Computed values

We ran r2SCAN on Ac2ZnSnO6 in P21/c and found that its tin electric field gradient (V$_{zz}$) is 0.91 ×10²¹ V/m² and its EFG asymmetry (Sn) is 0.82.